| compound | space group | case | method | remark | result |
|---|---|---|---|---|---|
| tetragonal Ir2AuSi2 | I4/mmm | (101) surface, 3.5 Å slab | PBEsol | doubtful | average DOS within approximately ±0.2 eV of the Fermi level 0.324 states/eV per atom |
| tetragonal Co8Ga | I4/mmm | - | r2SCAN | - | average DOS within approximately ±0.2 eV of the Fermi level 0.635 states/eV per atom; near-EF spin polarization -54.92 %; Hill-averaged shear modulus GH 88.97 GPa; Young's modulus E in the Hill approximation 231.8 GPa; elastic constant C11 357.0 GPa; elastic constant C12 71.99 GPa |
| tetragonal Zr2AgIn | P4/mmm | (110) surface, 6.6 Å slab | r2SCAN+rVV10 | - | average DOS within approximately ±0.2 eV of the Fermi level 0.891 states/eV per atom |
| AgSnCrSe3 | Cmcm | (010) surface, 14.4 Å film | vdW-DF2 | - | average DOS within approximately ±0.2 eV of the Fermi level 0.172 states/eV per atom; near-EF spin polarization 91.44 %; max. atomic spin moment ms 2.900 Bohr magnetons |